DFT results

- cassiterite (tin dioxide): SCAN+rVV10 formation enthalpy -1.9 eV per atom [experimental value: formation enthalpy = -577.63 kJ/mol, or -1.9956 eV/atom (tetragonal, 298 K)]
- CdMgO2 [R3m]: LDA (remark: doubtful: it includes the strain energy of another functional's geometry) formation enthalpy -2.0 eV per atom
- Pd4Si [Cmmm]: r2SCAN formation enthalpy -0.5 eV per atom
- WY6O12 [R-3]: vdW-DF2 formation enthalpy -3.8 eV per atom [experimental value: formation enthalpy = -6694 kJ/mol]
- Ga4NP2As [P-4m2]: PBEsol formation enthalpy -0.3 eV per atom
- CaSr3S3O [Amm2]: MS-PBEl formation enthalpy -2.2 eV per atom
- SnPdAu [P4/nmm]: PET-OMAD-S (machine-learned potential) formation enthalpy -0.3 eV per atom
- Al2Ga2N3P [Cmm2]: r2SCAN formation enthalpy -0.8 eV per atom
- LaYAuZn [F-43m]: AM05 formation enthalpy -0.5 eV per atom
- Pt3Rh [Pmmm]: vdW-DF-C09 formation enthalpy 0.0 eV per atom
- Li2InAlSe4 [I-4]: PET-MAD-S 1.6 (machine-learned potential) formation enthalpy -1.2 eV per atom
- LuScIn2N4 [P2/m]: PBEsol formation enthalpy -0.9 eV per atom
- RbYSTe [R3m]: r2SCAN formation enthalpy -1.9 eV per atom
- LaPt4Ag [F-43m]: PBEsol formation enthalpy -0.7 eV per atom
- PdP2 [C2/c]: PET-MAD-S 1.6 (machine-learned potential) formation enthalpy -0.5 eV per atom
- Pt2SnSe6 [C2/m]: LDA formation enthalpy -0.4 eV per atom
- BeCdSSe [P-4m2]: PET-MAD-S 1.6 (machine-learned potential) formation enthalpy -0.9 eV per atom
- La2Co2SnSi [P4mm]: MACE-MPA-0 (machine-learned potential) formation enthalpy -0.5 eV per atom
- Au3W2Nb [P4/mmm]: vdW-DF3-opt2 formation enthalpy 0.2 eV per atom
- YNbS4 [P2/c]: r2SCAN formation enthalpy -1.6 eV per atom
- Cu4La4O4SSe3 [P4mm]: r2SCAN formation enthalpy -2.2 eV per atom
- AsOBr [P4/nmm]: RPA@r2SCAN formation enthalpy -0.7 eV per atom
- Cs2RbCl3 [P-3m1]: MACE-MPA-0 (machine-learned potential) formation enthalpy -2.1 eV per atom
- Ga5InP3As3 [P3m1]: PET-MAD-S 1.6 (machine-learned potential) formation enthalpy -0.4 eV per atom